DFT results

We ran HSE06 hybrid DFT on tetragonal ordered Cd₀.₅Zn₀.₅GeAs₂ in I4̄, no. 82 and found that its magnetic moment is 0.00 μB/atom.